Crystal  Space group  System  Functional  Remark  Result
BaCa6  R-3  (10-10) surface, 4.7 Å film  optPBE-vdW  -  DOS near EF (about ±0.2 eV) 1.957 states/eV per atom
LaNi2In  P63/mmc  (10-10) surface, 11.5 Å film  r²SCAN  -  surface energy σ 1.45 J/m2
Ga3AlAs4  R3m  neutral Ga-on-Al antisite (site 2 of 2), 48-atom cell, from the pure elements  LDA  doubtful: it includes the strain energy of another functional's geometry  energy of formation 0.31 eV
In3PAs2  P-3m1  (10-10) surface, 6.8 Å film  r²SCAN  doubtful  DOS near EF (about ±0.2 eV) 0.301 states/eV per atom